Y2Ga3Al3 (R-3m), neutral Al on the Ga site (Al_Ga), 32-atom simulation cell, with respect to the elemental phases by r2SCAN => E_form 0.12 eV
Hf5Ru4Zn (P4/mmm), neutral Hf vacancy (V_Hf) (site 1 of 3), 40-atom simulation cell, with respect to the elemental phases by r2SCAN+SOC (remark: doubtful: it includes the strain energy of another functional's geometry) => E_form 4.50 eV
Nb6WRh (I4/mmm), neutral Rh on the Nb site (Rh_Nb) (8-fold site), 32-atom simulation cell, with respect to the elemental phases by r2SCAN => E_form -0.58 eV
Ge2STe (Cc), neutral Te vacancy (V_Te), 32-atom simulation cell, with respect to the elemental phases by r2SCAN (remark: doubtful: it includes the strain energy of another functional's geometry) => E_form 1.39 eV
Y6Te3Se2 (C2/m), neutral Y vacancy (V_Y) (next to 3 Se and 3 Te), 33-atom simulation cell, with respect to the elemental phases by HSE06 (remark: doubtful: it includes the strain energy of another functional's geometry) => E_form 1.00 eV
TaAl7 (Fm-3m), neutral Al vacancy (V_Al) (next to 12 Al), 64-atom host supercell, Al-rich regime by PBEsol (remark: doubtful) => E_form -0.03 eV
Hf3PtSe8 (P-3m1), neutral Pt vacancy (V_Pt), 48-atom simulation cell, with respect to the elemental phases by r2SCAN+D3(BJ) => E_form 4.24 eV
Co2AuAgSn4 (P2/m), neutral Ag vacancy (V_Ag), 32-atom simulation cell, with respect to the elemental phases by LDA (remark: doubtful: it includes the strain energy of another functional's geometry) => E_form 1.14 eV
HgZn2Te3 (Pm), neutral Zn vacancy (V_Zn) (site 4 of 4), 24-atom simulation cell, with respect to the elemental phases by SevenNet-l3i5 (machine-learned potential) => E_form 1.43 eV
TaVRh6 (P4/mmm), neutral H interstitial, 32-atom cell, from the pure elements by r2SCAN+SOC (remark: doubtful: it includes the strain energy of another functional's geometry) => E_form 0.22 eV
Au3Al2 (R-3m), neutral Au vacancy (12-fold site), 35-atom cell, Au-rich by SOGGA (remark: doubtful: it includes the strain energy of another functional's geometry) => E_form 1.14 eV
LiNiF3 (R-3), neutral Ni vacancy (site 2 of 2), 40-atom cell, from the pure elements by r2SCAN => E_form 5.02 eV
Ga4AlSb5 (Cm), neutral Sb vacancy (V_Sb) (site 1 of 5), 30-atom simulation cell, with respect to the elemental phases by PBEsol (remark: doubtful) => E_form 2.60 eV
Tl2MnSiSe4 (I-42m), neutral Si vacancy (V_Si), 32-atom simulation cell, with respect to the elemental phases by r2SCAN (remark: not the ground state) => E_form 4.13 eV
In4Se3S (Imm2), neutral In interstitial (In_i), 32-atom simulation cell, with respect to the elemental phases by HSE06+D3(BJ) (remark: doubtful: it includes the strain energy of another functional's geometry) => E_form 1.76 eV
VCuAl (I4mm), neutral H at an interstitial site (H_i), 27-atom simulation cell, with respect to the elemental phases by r2SCAN => E_form -0.01 eV
InAl3P4 (P-4m2), neutral In vacancy (V_In), 64-atom simulation cell, with respect to the elemental phases by PBEsol => E_form 3.99 eV
Ca2CoIn8 (P4/mmm), neutral In interstitial (In_i), 33-atom simulation cell, with respect to the elemental phases by LDA (remark: doubtful: it includes the strain energy of another functional's geometry) => E_form 1.19 eV
CuAl7 (Fm-3m), neutral Cu on the Al site (Cu_Al) (next to 10 Al and 2 Cu), 64-atom host supercell, Al-rich regime by rev-vdW-DF2 (remark: doubtful: it includes the strain energy of another functional's geometry) => E_form -0.12 eV
Ca2PtAu (Amm2), neutral Ca on the Au site (Ca_Au), 24-atom simulation cell, with respect to the elemental phases by PET-OMAD-S (machine-learned potential) => E_form 2.15 eV
TiNb2N3 (P-6m2), neutral Ti vacancy, 48-atom cell, from the pure elements by r2SCAN => E_form 2.98 eV
RbIn4 (I4/mmm), neutral In vacancy (V_In) (5-fold site), 25-atom host supercell, In-rich regime by r2SCAN => E_form 1.26 eV
La2Ni3AgSi4 (P-4m2), neutral Ag interstitial, 30-atom cell, from the pure elements by PET-OMat-S (machine-learned potential) => E_form 2.14 eV
La2Pt3GaSi4 (P-4m2), neutral Si vacancy (V_Si) (site 2 of 3), 30-atom simulation cell, with respect to the elemental phases by PBEsol => E_form 2.20 eV